compound; symmetry; theory; average distance from the As site to its 4 nearest neighbors [Å]
Al1 As2 N3; Cm; PBEsol; 2.194